| crystal | case | functional | net spin within the atom's Voronoi cell [electrons] |
|---|---|---|---|
| Si | (O(i) + In(Si)) complex, charge 0, spin 1/2, about Cs symmetry, nucleus: Si with 4 Si at 2.35 to 2.36 Å, 7.47 Å from the atom with the most spin | DD-PBE0 on HSE06 geometries | 0.031 |